Calculations on In5PAs4 [I4/mmm, no. 139] with AM05 yield a density of states within about 0.2 eV of the Fermi level of 0.531 states/eV per atom.
Calculations on NaLaIn2I6 [R3, no. 146] with LDA+U yield a hole mass (harmonic mean over directions) of 1.100 m_e.
With r2SCAN meta-GGA, we obtain for RuCu3Ga5 [I-4m2, no. 119] (P = 20 GPa) a reflectance at 589 nm of 59.20 %, a refractive index at 589 nm of 3.172, an extinction coefficient at 589 nm of 3.700, a refractive index at 193 nm of 1.173 and an extinction coefficient at 193 nm of 2.110.
With LAK, we obtain for CoPt2PdSi4 [Pm] a density of states within about 0.2 eV of the Fermi level of 0.252 states/eV per atom.
Calculations on cobalt sesquioxide [Ia-3, no. 206] with HSE06 hybrid DFT yield a calculated smallest direct gap of 2.920 eV.
With DFT (PBEsol), we obtain for GeSiO4 [C2221, no. 20] (under biaxial strain of +1% in the (010) plane) a calculated band gap of 4.34 eV.
Calculations on RbNaMnF5 [Pmmm] with r2SCAN meta-GGA yield a volume of 16.6 Å³ per atom.
With HSEsol, we obtain for VAg5Zn4 [P4/mmm, no. 123] a magnetic moment of 0.28 μB per atom.
Calculations on Y5HfN6 [C2/m] (at 5 GPa) with r2SCAN meta-GGA yield a lattice constant a of 5.856 Å, a lattice constant b of 10.14 Å, a lattice constant c of 5.851 Å, a density of 7.171 g/cm³, a mean distance to the nearest neighbour of 2.327 Å and a shortest distance from N to its first shell of neighbours of 2.282 Å.
With DFT (PBEsol), we obtain for Pu2SOF2 [I222] a largest spin moment on one atom of 4.364 μB and an energy relative to the P-4m2 order with 33% unlike pairs of -124.1 meV/atom.
With HSE06 hybrid DFT, we obtain for LiNbO3-type zinc tin trioxide (uniaxial strain ∥ [1-100]: +2.4%) a mean transverse strain of -0.768 %.
With DFT-LDA, we obtain for AuSb3O6 [P2/m] (on the lattice of AuBi3O6) a calculated smallest direct gap of 0.755 eV.
Calculations on Zr3Pt2NiSi3 [P3m1, no. 156] with PET-OMat-S (machine-learned potential) yield a bulk modulus of 156 GPa.
Calculations on C3H5N3O8 [Cmc21, no. 36] (P = 4 GPa) with r2SCAN+D3(BJ) (remark: without LO-TO splitting) yield a highest zone-center phonon of 3239 cm⁻¹.
Calculations on Sc4As2Se3 [C2/m, no. 12] with HSE06 hybrid DFT yield a calculated smallest direct gap of 0.969 eV.
Calculations on LiAgAl2Sn2Se8 [Imm2, no. 44] (uniaxial strain ∥ [001]: +1%) with r2SCAN+rVV10 yield an energy relative to the unstrained cell of 0.274 meV/atom and a uniaxial stress, positive in tension of 0.387 GPa.